First-principles data

Formula  Symmetry  Theory  Absorption cross section per unit volume of a small sphere in water from 400 to 700 nm [μm²/μm³]  Absorption cross section per unit volume of a small sphere in water from 700 to 1350 nm [μm²/μm³]
IrPt₅ intermetallic  Cmmm  r2SCAN  9.6  1.7
protactinium copper silicide PaCuSi  P6₃/mmc  r2SCAN  16  5.0
Mg2Hg  Pnma  r2SCAN  8.6  2.7
TaPdZn₂ intermetallic  P4/mmm  r2SCAN  19  4.4
YbBi₂ intermetallic  Cmcm  r2SCAN+rVV10  17  4.0
La₆GeAs₃S₂  C2/m  r2SCAN+rVV10  12  8.7
CuZnAl intermetallic  Pnma  r2SCAN  14  3.5
VPt₂Al₄ intermetallic  R3̄m  r2SCAN  17  10
Sr₄Mg₃Ag intermetallic  P4/mmm  r2SCAN  33  12
Y3Ag2Zn  P4/mmm  r2SCAN  27  7.8
strontium ruthenium palladium nitride Sr₂RuPdN  P4/mmm  r2SCAN  31  8.1
ScIrSn₂ intermetallic  Cmcm  r2SCAN  13  3.7
WRh₂Ir intermetallic  Ama2  r2SCAN  5.5  3.0
L12 ScAl3  Pm-3m  r2SCAN  9.6  5.1
Hf₃Cu₄ intermetallic  I4/mmm  r2SCAN  11  5.1
NiAl₁₄ intermetallic  P4₂/mnm  r2SCAN  3.9  0.86
Pt₅CuZn₄ intermetallic  P4/mmm  r2SCAN  19  5.6
scandium zinc germanide Sc₄Zn₃Ge  R3̄m  r2SCAN  15  4.4
tantalum telluride TaTe₃  Cmcm  r2SCAN+rVV10  10  6.1
Y3RuGa3  C2/m  r2SCAN  20  6.2
BaPdPtGa₅ intermetallic  Imm2  r2SCAN  19  3.9
lanthanum copper gallium silicide LaCuGa₂Si  Imm2  r2SCAN  12  4.8
Sr₂Ir₂Sn intermetallic  C2/c  r2SCAN  14  5.3
La2Pd4InAl  P-3m1  r2SCAN  24  6.1